## Mg3Cd3Se5Te [P3m1], -0.8% uniaxial strain along [0001]
DFT (LDA) results
calculated E_gap: 0.4 eV

## Ba2PdSe [R-3m]
GLLB-SC results
remark: doubtful
hole effective mass (harmonic mean over directions): 0.536 mₑ